First-principles data

Within PBE0-D3(BJ)//ωB97X-D3(BJ), the gas-phase oxygen transfer Ir(EtCp) + N2O → IrO(EtCp) + N2 (remark: the same calculation in ωB97M-V missed its lab check on activation energies; strong spin-orbit coupling is left out) is found to have an activation enthalpy ΔH‡ at 298 K for the triplet pathway from isolated reactants of -120.7 kJ mol⁻¹.
Within rev-vdW-DF2, OH/Rh(111) with 1.9 acac nm⁻² preadsorbed (1.57 nm² cell, acac: acetylacetonate) (remark: this method missed its lab check on clean surfaces) is found to have a formation energy relative to H2O(g) and H2(g) of -0.17 eV.
A lead dopant on a carbon site in 4H-SiC (P63mc) (4H, hex. C lattice site, uncharged, 1E+20 defects/cc) was studied in r2SCAN + T-matrix and Boltzmann transport (remark: this method missed its lab check), where its mean defect scattering rate of 2 THz phonons equals 11 ns⁻¹, its mean defect scattering rate of 3 THz phonons equals 1000 ns⁻¹, its mean defect scattering rate of 4 THz phonons equals 130 ns⁻¹, its mean defect scattering rate of 6 THz phonons equals 49 ns⁻¹, its mean defect scattering rate of 8 THz phonons equals 120 ns⁻¹ and its mean defect scattering rate of 12 THz phonons equals 120 ns⁻¹.
Within r2SCAN+rVV10, a C atom (in C6H18HfN3; bonded to 3 H and N; C-N 1.47 Å; one of 5 alike) of the adsorbed product of the step Hf(NMe2)4 → Hf(NMe2)3* + NMe2* on clean Mo(110) (adsorbate coverage of 0.89 per nm²) (remark: the product may have lower forms) is found to have a d_min(C–H) of 1.10 Å, a longest C-H bond distance of 1.11 Å and a height relative to the topmost heavy atom of the surface before adsorption of 2.8 Å.
Within DFT-r2SCAN, B at 7 atoms per nm² sandwiched between hcp Ru(0001) leads (written bottom/top, parallel close-packed rows) (remark: this method missed its lab check; an idealized interface) is found to have a work of separation at the weakest cut of 5.12 J m⁻².
Within r2SCAN+rVV10, the reaction Si3H8(g) → Si3H7* + H* (dissociative adsorption) at neighbouring atoms of two dimers in one row (bare Si and bare Si) on bare silicon (001) wafer surface, 2×1 reconstructed (surface supercell of 2.36 nm²) (remark: other bonds change too) is found to have a change in zero-point energy from the separated reactants to the product of 0.03 eV.
The initial uptake of GeH4 with no inhibitor on hydrogen-terminated silicon (100) (2×1, one hydrogen per dimer atom) compared to amorphous SiO2 with 4.1 OH groups per square nanometer (p_precursor = 10 Pa) was studied in transition-state theory on r2SCAN+rVV10 (no better than guessing on published processes) (remark: this method missed its lab check on sticking probabilities; first steps on ideal surfaces, not a film's selectivity; one patch of a glass that a learned potential made; the reference surface relaxed to a lower form; the slab has a lower form; this approach missed its lab check on selectivity), where its log₁₀[r_uptake(H-terminated Si)/r_uptake(SiO2)] at 400 °C equals -4.2, its log₁₀[r_uptake(H-terminated Si)/r_uptake(SiO2)] at 500 °C equals -3.5 and its log₁₀[r_uptake(H-terminated Si)/r_uptake(SiO2)] at 600 °C equals -3.0.
An In atom (neighbours O at 2.13, 2.14, 2.18, 2.22 and 2.29 Å; H at 1.91 Å; nearest metal Zn at 3.09 Å; 1.91 Å from the defect) at an O vacancy holding one H (charge +1; as H on metal; the missing O was bonded to 3 In; nearest metals In at 2.0 Å, In at 2.1 Å, In at 2.2 Å, In at 3.2 Å and Ga at 3.6 Å) in In-Ga-Zn oxide (amorphous, 3:1:1 metal atomic ratio) was studied in r2SCAN ΔSCF (remark: not checked against measurements; a learned potential made the glass; without the cell's charged background, about 0.2 eV higher per unit of positive charge), where its In 3d core-level binding energy shift relative to the In average in the defect-free film equals 0.07 eV.
a pair of neutral Cr and Br atoms in vacuum (lowest state identified, negative values mean the bromine end is negative) was studied in scalar-relativistic r2SCAN, where its electric dipole moment μ(r = 2 Å) equals -3.28 D.
Within r2SCAN+rVV10, initially bare anatase TiO2(101), after adsorbing 5.2 HBr per nm² (1.16 nm² cell) is found to have a mean net atomic charge (Bader) before modification, surface Ti that gains 1 added Br neighbours of 2.30 e, a mean net atomic charge (Bader) after modification, surface Ti with 1 added Br neighbors of 2.30 e, a ⟨d(Ti–O)⟩ of the intact back bonds before modification for surface Ti bonded to 1 of the added Br atoms of 1.912 Å and a mean bond distance from surface Ti carrying 1 added Br to its back-bonded O neighbors, intact bonds, after modification of 1.961 Å.
A B atom (in B2H6; bonded to 4 H) of reacted B2H6 (rearranged) on amorphous Si3N4 with areal densities of 4.3 × 10¹⁴ NH2/cm² and 4.3 × 10¹⁴ NH/cm² (adsorbate coverage of 0.86 per nm²) was studied in r2SCAN on r2SCAN+rVV10 geometries (remark: one small patch, and a learned potential made the glass; the surface is metastable, as it has a lower form; other products may be lower), where its Bader atomic charge q(B) in the electronic ground state equals 1.76 e, its Bader charge on core-ionised B, counting the hole's positive charge equals -0.04 e and its ΔN_Bader of the adsorbate (core-hole state minus ground state, overestimates charge transfer) equals 0.13.
near-interfacial V_O defect with one F atom added, a-SiO2 on a-InGaZnO4 (1.6 Å deep in a-SiO2, measured from interface 1) was studied in HISS (remark: one site in one model; shallow levels aren't counted; includes a wider rearrangement of the stack), where its stable charge state across the a-InGaZnO4 band gap equals 1 e.
An unsupported 0.84-nm-thick nanosheet with (111) faces, made of PtAl (P213) (12-atomic-layer film with inequivalent surfaces, Pt termination on top, cleaved 0.87 Å above the next Al plane, at 300 K, current parallel to [10-1], atomic-sphere projection) was studied in DFT-r2SCAN, where its proportion of the total ballistic conductance G_bal in atomic plane 7 from the top (a plane of platinum) equals 17.4 %, its proportion of the total ballistic conductance G_bal in atomic plane 8 from the top (a plane of aluminum) equals 0.9 %, its proportion of the total ballistic conductance G_bal in atomic plane 9 from the top (a plane of platinum) equals 7.4 %, its proportion of the total ballistic conductance G_bal in atomic plane 10 from the top (a plane of aluminum) equals 3.6 %, its proportion of the total ballistic conductance G_bal in atomic plane 11 from the top (a plane of platinum) equals 22.2 % and its proportion of the total ballistic conductance G_bal in atomic plane 12 from the top (a plane of aluminum) equals 2.3 %.
Cu_Ta in a-Ta50N32O18 (site-averaged) was studied in PBEsol on r2SCAN geometries (remark: not checked against measurements; a learned potential made the glass; only 2 sites gave a value; sites were chosen for an easy hop of the host's atom), where its energy barrier for hopping into an adjacent Ta vacancy equals 1.00 eV and its ΔQ relative to Ta self-diffusion (ΔEm − Eb, vacancy mechanism, Eb > 0 for attraction) equals -0.91 eV.
gaseous Al(NMe2)3⁻ (doublet, anion of: tris(dimethylamido)aluminium) was studied in ωB97X-D3(BJ) (remark: the ion is at best metastable), where its central atom–ligand distance d(Al–N) equals 1.847 Å and its nitrogen–aluminum–nitrogen angle equals 110 degrees.
Within B2GP-PLYP-D3(BJ)//ωB97X-D3(BJ), gaseous IrFCl2 (name: dichlorofluoroiridium) (remark: not checked against measurements) is found to have an ionization energy without geometry relaxation of 9.98 eV, an EA (vertical) of 3.02 eV, an electron affinity (adiabatic) of 3.27 eV and an anion vertical detachment energy of 3.52 eV.
Within ωB97M-V/SMD//B3LYP-D4 with 12 explicit outer waters, aqueous [Ni(C4H4O4)(H2O)5] (octahedral, triplet, ligand bound by 1 carboxyl O; ligand, in any protonation state: succinate) is found to have a total IAO charge on the outer water molecules of 0.02 e.
Within rev-vdW-DF2, substitutional Al at a top-layer Si site of Co/Si-terminated CoSi(100) is found to have a vertical offset of Al above the highest atoms of the clean substrate of 0.14 Å, a Δr(Al) relative to the lattice site of 0.14 Å, a nearest-neighbor Al–Co distance of 2.42 Å, a nearest-neighbor Al–Si distance of 2.65 Å, an Al Bader charge of 1.48 e and a Δr_max (host atoms) of 0.09 Å.
Within transition-state theory on optB88-vdW//r2SCAN+rVV10, the reaction Ru(tmm)(CO)3 → C7H5O3Ru* + H* (by C-H scission; Ru(tmm)(CO)3 = tricarbonyl(trimethylenemethane)ruthenium) at a full inhibitor layer of butanethiol (bound by BuSH → C4H9* + S* + ½ H2; 2.7 per nm²) on clean W(110) (1.48 nm² periodic slab, gas held at 10 Pa) (remark: not checked against measurements; an unconfirmed saddle; assumes that the H is carried off; the inhibitors move aside, over an unknown barrier; with estimated vibrations) is found to have a log10 of the site-normalised net rate (s⁻¹) at 150 °C, parallel reactions not considered of -5.7, a log10 of the site-normalised net rate (s⁻¹) at 250 °C, parallel reactions not considered of -5.3 and a log10 of the site-normalised net rate (s⁻¹) at 350 °C, parallel reactions not considered of -4.9.
Within r2SCAN-D4//ωB97X-D3(BJ), gaseous AlF2I (name: difluoroiodoaluminium) (remark: not checked against measurements) is found to have an EA (vertical) of 0.30 eV, an electron affinity (adiabatic) of 1.42 eV and an anion vertical detachment energy of 2.51 eV.
An O atom (in CH3O3S; bonded to S; accepting an H bond from O; one of 2 alike) of reacted MeSO3H (split into CH3O3S (on Al) and H (on O)) on amorphous Al2O3 with 7.2 OH per nm² (coverage 0.90 per nm²) was studied in PBEsol ΔSCF on r2SCAN+rVV10 geometries (remark: its lab check passed, but had no case like this; one small patch, and a learned potential made the glass; the surface is metastable, as it has a lower form; other products may be lower), where its O 1s XPS binding energy referred to the vacuum level of the surface before adsorption and calibrated to a single measured peak equals 537.41 eV and its XPS chemical shift of O 1s from the substrate component equals 1.37 eV.
The reaction Si-N + H2O → Si-OH + H-N of one molecule with one Si-N bond in amorphous Si2N2O (at one 1.87 Å bond picked for a low product, with the attacked Si bonded to 1 O and 3 N, and the leaving N to 3 Si at angles of 89° and 153° to the bond, in the product) was studied in r2SCAN+rVV10 (remark: a learned potential made the glass), where its d(Si–N) between the attacked and leaving atoms equals 3.17 Å, its distance between the attacked Si and the O of the molecule equals 1.63 Å, its r(O_mol···H_transferred) equals 3.42 Å and its leaving N–transferred H separation equals 1.01 Å.
Mo(NH)F5(ads) on β-Mo2N(001) (Mo/N-term.) was studied in optB88-vdW//rev-vdW-DF2 (remark: the same calculation in rev-vdW-DF2 missed its lab check), where its ΔE_form (ref. Mo(s), HF(g), NH3(g), H2(g)) equals -5.59 eV.
Within scalar-relativistic MP2, a pair of neutral Rh and Lu atoms in vacuum (zero of energy at infinitely separated atoms, lowest electronic state obtained) (remark: not checked against measurements; less sure, as one determinant describes the pair poorly; far from CCSD(T), as second order isn't enough) is found to have an interaction energy at a separation of 1.5 Å of 10.40 eV and an interaction energy at a separation of 1.6 Å of 3.117 eV.